Computed values

- 2H-AlN, complex of Zn incorporated on the Al sublattice and Ca incorporated on the Al sublattice, charge -1, spin 1/2, about Cs symmetry, nucleus: N with 3 Al at 1.84 to 1.86 Å and 1 Zn at 1.99 Å, 3.08 Å from the atom with the most spin, mean of 2 alike: PBEsol on HSE06 geometries ¹⁴N Fermi contact hyperfine constant 1.71 MHz, nitrogen-14 anisotropic hyperfine parameter (A∥ − a)/2 2.40 MHz, CQ(¹⁴N) 0.84 MHz, site spin magnetisation (Voronoi-cell integration) 0.046 electrons